DFT-PBEsol gives FePtNi14 [Amm2] (-0.75% biaxial strain in the (100) plane) a largest Fe–ligand distance in the first coordination shell of 2.507 angstrom and a strain along the (100) plane normal of 0.493 %.

DFT-PBEsol predicts that orthorhombic Fe3CoPt2Ni2 [Pmmm] has a largest Fe–ligand distance in the first coordination shell of 2.590 angstrom.

DFT-PBEsol predicts that monoclinic triiron tetraselenide [C2/m] (-2% uniaxial strain along [100]) has a largest Fe–ligand distance in the first coordination shell of 3.022 angstrom and a ⟨ε_⊥⟩ of 0.269 %.

DFT-r2SCAN predicts that orthorhombic Fe3Co [Immm] (+1.5% biaxial strain in the (010) plane) has a largest Fe–ligand distance in the first coordination shell of 2.537 angstrom and a strain along the (010) plane normal of -0.981 %.

DFT-PBEsol gives orthorhombic Fe3Co4Ni5 [Pmm2] (+1.5% biaxial strain in the (001) plane) a largest Fe–ligand distance in the first coordination shell of 2.501 angstrom and a strain along the (001) plane normal of -1.799 %.

DFT-r2SCAN predicts that monoclinic Ti4NbMo3Fe4 [P2/m] (at 16 GPa) has a largest Fe–ligand distance in the first coordination shell of 2.968 angstrom and a relative volume variation of -6.548 %.

DFT-r2SCAN predicts that orthorhombic MnFe3PtNi3 [Imm2] (-0.5% biaxial strain in the (001) plane) has a largest Fe–ligand distance in the first coordination shell of 2.629 angstrom and a strain along the (001) plane normal of 0.570 %.

DFT-PBEsol predicts that orthorhombic Fe5Al3 [Cmmm] (-1.5% uniaxial strain along [001]) has a largest Fe–ligand distance in the first coordination shell of 2.954 angstrom and a ⟨ε_⊥⟩ of 0.370 %.

DFT-PBEsol gives FeS2I [C2/m] (+4.5% biaxial strain in the (001) plane) a largest Fe–ligand distance in the first coordination shell of 2.314 angstrom and a strain along the (001) plane normal of -2.367 %.

DFT-PBEsol gives orthorhombic TiMnFePt [Pmmm] (+1.2% uniaxial strain along [001]) a largest Fe–ligand distance in the first coordination shell of 2.807 angstrom and a ⟨ε_⊥⟩ of -0.406 %.

DFT-PBEsol predicts that MnFe4 [C2/m] (+2.4% biaxial strain in the (001) plane) has a largest Fe–ligand distance in the first coordination shell of 2.504 angstrom and a strain along the (001) plane normal of -1.405 %.

DFT-r2SCAN gives orthorhombic Nb8Fe [Fmmm] (at 8 GPa) a largest Fe–ligand distance in the first coordination shell of 2.731 angstrom and a relative volume variation of -3.991 %.